First-principles data

## IrRhEu2 (Amm2, orthorhombic)
r2SCAN+U results
valence energy difference E(3+) − E(2+): 0.18 eV per ion
volumetric shrinkage −ΔV/V on valence change from 2+ to 3+: 16.6 %

## Ga2RuEu (Cmcm, orthorhombic)
r2SCAN+U results
valence energy difference E(3+) − E(2+): 0.37 eV per ion
volumetric shrinkage −ΔV/V on valence change from 2+ to 3+: 8.6 %

## CdEuO2 (R-3m, rhombohedral)
r2SCAN+U results
valence energy difference E(3+) − E(2+): 0.30 eV per ion
volumetric shrinkage −ΔV/V on valence change from 2+ to 3+: -10.0 %

## GaNiYb2 (Amm2, orthorhombic)
r2SCAN+U results
valence energy difference E(3+) − E(2+): 0.16 eV per ion
volumetric shrinkage −ΔV/V on valence change from 2+ to 3+: 12.2 %

## Eu4CaN3 (C2/m, monoclinic)
r2SCAN+U results
valence energy difference E(3+) − E(2+): 0.17 eV per ion
volumetric shrinkage −ΔV/V on valence change from 2+ to 3+: 8.6 %

## Ba2Eu2Sb2O (I4/mmm)
r2SCAN+U results
valence energy difference E(3+) − E(2+): 1.26 eV per ion
volumetric shrinkage −ΔV/V on valence change from 2+ to 3+: 5.7 %

## MgEu4LiN2 (R-3m, rhombohedral)
r2SCAN+U results
valence energy difference E(3+) − E(2+): 0.37 eV per ion
volumetric shrinkage −ΔV/V on valence change from 2+ to 3+: 13.1 %